Calculated properties

An O atom (bonded to 1 Ga and 2 Zn; 2.99 Å from the defect) at an O vacancy holding one H (charge -1; as H on metal; the missing O was bonded to 1 Ga and 3 Zn; nearest metals Zn at 2.0 Å, Ga at 2.0 Å, In at 2.1 Å, Zn at 2.8 Å and Ga at 2.9 Å) in a-InGaZnO4 model prepared by cooling at 3 K/ps was studied in r2SCAN (remark: not checked against measurements; a learned potential made the glass; metals trap two of the electrons, and in HSE06 such forms are almost never as stable as charge +1; without the cell's charged background, about 0.2 eV higher per unit of positive charge; with the core hole its sign may differ), where its initial-state ΔBE(O 1s) vs. the O mean in the defect-free film equals -0.32 eV and its initial-state O 1s core-level shift (CLS) from the same atom's binding energy in the pristine structure equals -0.26 eV.
An O atom (bonded to 3 In and 1 Zn; 3.67 Å from the defect) at an O vacancy holding one H (charge -1; as H on metal; the missing O was bonded to 1 In and 3 Zn; nearest metals Zn at 1.8 Å, Zn at 2.1 Å, In at 2.2 Å, Zn at 2.4 Å and Zn at 3.3 Å) in amorphous In-Zn oxide (In:Zn = 1:1) was studied in r2SCAN (remark: not checked against measurements; a learned potential made the glass; it may ionize in a larger cell; metals trap two of the electrons, and in HSE06 such forms are almost never as stable as charge +1; without the cell's charged background, about 0.2 eV higher per unit of positive charge; with the core hole its sign may differ), where its initial-state ΔBE(O 1s) vs. the O mean in the defect-free film equals -0.52 eV and its initial-state O 1s core-level shift (CLS) from the same atom's binding energy in the pristine structure equals -0.03 eV.
An O atom (bonded to 2 In and 2 Zn; 3.60 Å from the defect) at interstitial H (charge -1; as H on metal; nearest metals Zn at 1.7 Å, Zn at 1.8 Å, Zn at 1.9 Å, In at 3.3 Å and In at 3.3 Å) in a-In–Ga–Zn–O with cation ratio In:Ga:Zn = 5:1:3 was studied in r2SCAN (remark: not checked against measurements; a learned potential made the glass; usually not the lowest form at this charge; without the cell's charged background, about 0.2 eV higher per unit of positive charge; with the core hole its sign may differ), where its initial-state ΔBE(O 1s) vs. the O mean in the defect-free film equals 0.24 eV and its initial-state O 1s core-level shift (CLS) from the same atom's binding energy in the pristine structure equals 0.06 eV.
An O atom (bonded to 3 In and 1 Zn; to 2 In and 1 Zn without the defect; 2.78 Å from the defect) at interstitial H (charge -1; as H on metal; nearest metals Zn at 1.7 Å, In at 1.9 Å, In at 2.6 Å, Zn at 2.7 Å and In at 3.0 Å) in a-In–Ga–Zn–O with cation ratio In:Ga:Zn = 2:1:1 was studied in r2SCAN (remark: not checked against measurements; a learned potential made the glass; usually not the lowest form at this charge; without the cell's charged background, about 0.2 eV higher per unit of positive charge; with the core hole its sign may differ), where its initial-state ΔBE(O 1s) vs. the O mean in the defect-free film equals -0.29 eV and its initial-state O 1s core-level shift (CLS) from the same atom's binding energy in the pristine structure equals 0.07 eV.
An O atom (bonded to 4 In; 3.30 Å from the defect) at interstitial H (charge +1; as a hydroxyl; nearest metals In at 2.6 Å, In at 2.6 Å, In at 2.7 Å, In at 3.2 Å and In at 3.5 Å) in a-In–Ga–Zn–O with cation ratio In:Ga:Zn = 4:1:1 was studied in r2SCAN (remark: not checked against measurements; a learned potential made the glass; the structure isn't a minimum in HSE06; without the cell's charged background, about 0.2 eV higher per unit of positive charge; with the core hole its sign may differ), where its initial-state ΔBE(O 1s) vs. the O mean in the defect-free film equals 0.26 eV and its initial-state O 1s core-level shift (CLS) from the same atom's binding energy in the pristine structure equals 0.11 eV.
Within r2SCAN, an O atom (bonded to 1 In and 3 Zn; to 1 In and 2 Zn without the defect; 3.70 Å from the defect) at interstitial H (charge -1; as a hydroxyl; nearest metals Zn at 2.4 Å, Zn at 2.5 Å, In at 2.7 Å, Zn at 2.9 Å and Zn at 3.3 Å) in a-In–Ga–Zn–O with cation ratio In:Ga:Zn = 5:1:6 (remark: not checked against measurements; a learned potential made the glass; it may ionize in a larger cell; metals trap two of the electrons, and in HSE06 such forms are almost never as stable as charge +1; without the cell's charged background, about 0.2 eV higher per unit of positive charge; with the core hole its sign may differ) is found to have an initial-state ΔBE(O 1s) vs. the O mean in the defect-free film of 0.27 eV and an initial-state O 1s core-level shift (CLS) from the same atom's binding energy in the pristine structure of 0.03 eV.